DFT results

transition-state theory on rev-vdW-DF2//r2SCAN+rVV10 predicts that the reaction O-H* + O-InCl2* → (O)2InCl* + HCl (later ligand exchange; following O-H* + InCl3 → O-InCl2* + HCl; the grafted In is bonded to one O and one OH of the surface) on amorphous SiO2 with a surface OH density of 4.1 nm⁻² (simulation box cross-sectional area: 1.45 nm2) (remark: r2SCAN+rVV10 missed its lab check on barriers; may be largely strain; one patch of a glass that a learned potential made; the products lie above the transition state; the saddle may be that of another motion) has a log10 of the first-order rate constant for barrier crossing in 1/s at 100 °C of -4.4, a log10 of the first-order rate constant for barrier crossing in 1/s at 200 °C of -0.6, a log10 of the first-order rate constant for barrier crossing in 1/s at 300 °C of 1.9 and a log10 of the first-order rate constant for barrier crossing in 1/s at 400 °C of 3.7.